Simulation summary

Compound; Symmetry; Functional; Result
Cu2 Ge1 Mg1 S2 Te2; Fmm2; evGW0@r²SCAN; computed smallest direct gap 0.935 eV
Ga3 In2 P3 Sb2; R3m; DFT (r2SCAN); "lattice constant a 4.167 Å; lattice constant c 51.53 Å; density 4.984 g/cm³; mean distance to the nearest neighbour 2.495 Å"